DFT results

formula	system	functional	⁶⁷Zn electric quadrupole coupling e²qQ/h [MHz]	N↑ − N↓ in the atom's Voronoi cell [electrons]
ZnO (zinc(II) oxide)	Ni atom occupying a Zn lattice site, charge +1, spin 3/2, about C3v symmetry, nucleus: Zn with 4 O at 1.95 to 2.04 Å, 3.22 Å from the atom with the most spin, mean of 3 alike	PBEsol on HSE06 geometries	13.3	0.008